HSE06 predicts that monoclinic strontium magnesium gallium nitride SrMg2Ga2N4 [C2/m] has an E_f of -0.7 eV atom⁻¹.
HSE06+D3 predicts that trigonal Nd2TeS2 [P-3m1] has a mass density of 5.78 g/cm³ and an energy relative to competing phases of 27 meV/atom.